{"formula": "tetragonal Al2Sr3O6", "sg": "I4/mmm", "case": "neutral Va_Al", "xc": "r2SCAN meta-GGA", "remark": "unsure", "change of the net moment by a vacancy [μB]": 0.00}
{"formula": "orthorhombic RuMnSr3O7", "sg": "Cmcm", "xc": "r2SCAN meta-GGA", "shear modulus [GPa]": 78, "Young's modulus [GPa]": 194}
{"formula": "triclinic Nb8AuLi3O22", "sg": "P1", "xc": "r2SCANh", "formation energy [eV/atom]": -2.67}
{"formula": "C15 Rh2Gd", "xc": "r2SCAN meta-GGA", "magnetic moment [μB/atom]": 2.34, "experiment": "saturation moment per atom 2.27 μB (cubic Laves)"}
{"formula": "ZnGaAsS", "sg": "R3m", "case": "Zn on Ga's site", "xc": "the study of a defect (r2SCAN, against HSE06's band edges)", "defect's formation energy in mid-gap, under the growth that favours it [eV]": -0.13}
{"formula": "AlVW2O8", "sg": "P2/c", "xc": "r2SCAN+U", "volume [Å³/atom]": 10.3}
{"formula": "trigonal AlFe4Ge", "sg": "P3m1", "case": "NM calculation", "xc": "r2SCAN meta-GGA", "bulk modulus [GPa]": 240}
{"formula": "triclinic Mo7Zr4SeO32 (011) surface", "sg": "P1", "xc": "r2SCAN meta-GGA", "surface energy [J/m2]": 0.46}
{"formula": "orthorhombic NiMg2Sc", "sg": "Cmcm", "xc": "r2SCAN meta-GGA", "density [g/cm³]": 3.33, "energy above competing phases [meV/atom]": 66, "cohesive energy [eV/atom]": 3.20, "states at Fermi level [per eV per atom]": 0.71}
{"formula": "2H-InSe", "sg": "P63/mmc", "case": "Cl_i", "xc": "the study of a defect (r2SCAN+rVV10, against HSE06's band edges)", "defect's formation energy in mid-gap, under the growth that favours it [eV]": 0.51, "interstitial's formation energy in mid-gap, from its element [eV]": -1.32}
{"formula": "triclinic Ga7NiSi8O28", "sg": "P1", "xc": "r2SCAN meta-GGA", "largest atomic moment [μB]": 1.96, "magnetisation [T]": 0.00, "lead of parallel spins over the best other order [meV per magnetic atom]": -3}
{"formula": "CuAg9", "sg": "C2/m", "case": "slab: large", "xc": "r2SCAN meta-GGA", "adsorption energy of H2O by r2SCAN [eV]": -0.30, "adsorption energy of NH3 by r2SCAN [eV]": -0.59, "adsorption energy of H2O less that of NH3 by r2SCAN [eV]": 0.293}
{"formula": "triclinic V8InMg7O16", "sg": "P-1", "xc": "HSE06 hybrid DFT", "computed band gap [eV]": 1.08}
{"formula": "orthorhombic GaAuSr (101) surface", "sg": "Pnma", "xc": "r2SCAN+rVV10", "surface energy [J/m2]": 0.72}
{"formula": "orthorhombic IrCuLiO4", "sg": "Imma", "xc": "r2SCAN meta-GGA", "bulk modulus [GPa]": 103}
{"formula": "tetragonal GaMg2CuS4", "sg": "I-4", "xc": "r2SCAN meta-GGA", "formation energy [eV/atom]": -1.17}